{"compound": "Fe2AlSi", "space_group": "P4/mmm", "method": "DFT-r2SCAN", "slope of ln(magnetic moment) vs. ln(volume)": 1.46, "K [GPa]": 231}